Computed values

The 36 Zn atoms in amorphous gallium zinc oxide with an atomic Ga:Zn ratio of 1:1 (defect-free, quenched sample 4) was studied in HSE06 on r2SCAN geometries (remark: such values missed their lab check; a learned potential made the glass), where its ⁶⁷Zn C_Q magnitude averaged over all sites equals 22.0 MHz, its mean zinc-67 quadrupolar coupling magnitude C_Q for the 27 atoms with 4 oxygen nearest neighbours equals 22.6 MHz and its mean zinc-67 quadrupolar coupling magnitude C_Q for the 8 atoms with 5 oxygen nearest neighbours equals 20.6 MHz.
amorphous indium zinc oxide with an atomic In:Zn ratio of 2:1 (defect-free) was studied in LAK on r2SCAN geometries (remark: such values missed their lab check; a learned potential made the glass), where its highest average absolute ⁶⁷Zn quadrupole coupling constant C_Q of 8 quenched models equals 23.4 MHz and its 1σ scatter of the mean absolute C_Q = e²qQ/h of ⁶⁷Zn over 8 quenched samples equals 1.3 MHz.
The 12 Zn atoms in a-In–Ga–Zn–O with cation ratio In:Ga:Zn = 2:3:1 (defect-free, quenched sample 4) was studied in r²SCAN (remark: such values missed their lab check; a learned potential made the glass), where its ⁶⁷Zn C_Q magnitude averaged over all sites equals 21.2 MHz, its mean zinc-67 quadrupolar coupling magnitude C_Q for the 9 atoms with 4 oxygen nearest neighbours equals 21.7 MHz and its mean zinc-67 quadrupolar coupling magnitude C_Q for the 3 atoms with 5 oxygen nearest neighbours equals 19.6 MHz.
The 36 Zn atoms in amorphous In-Ga-Zn oxide (In:Ga:Zn = 2:1:3) (defect-free, quenched sample 3) was studied in r²SCAN (remark: such values missed their lab check; a learned potential made the glass), where its ⁶⁷Zn C_Q magnitude averaged over all sites equals 22.7 MHz and its mean zinc-67 quadrupolar coupling magnitude C_Q for the 31 atoms with 4 oxygen nearest neighbours equals 21.4 MHz.
Within r2SCAN with semicore states, amorphous indium zinc oxide with an atomic In:Zn ratio of 1:5 (defect-free) (remark: such values missed their lab check; a learned potential made the glass) is found to have a highest average absolute ⁶⁷Zn quadrupole coupling constant C_Q of 6 quenched models of 21.7 MHz and a 1σ scatter of the mean absolute C_Q = e²qQ/h of ⁶⁷Zn over 6 quenched samples of 0.8 MHz.